Computed values

r²SCAN+rVV10 run on CuVO(PO4) (Cc) finished: formation energy = -2.2 eV per atom
DFT-PBE run on Zn₂Al₃F₁₃ (R3̄m) finished: density = 1.96 g/cm³, energy above competing phases = 41 meV/atom, cohesive energy = 4.60 eV/atom
r²SCAN+rVV10 run on Cs2BeMn2Te4 (Ibam) finished: formation energy = -0.9 eV per atom
DFT (r2SCAN) run on Cs₂BeS₂ (Ibam) finished: computed band gap = 3.4 eV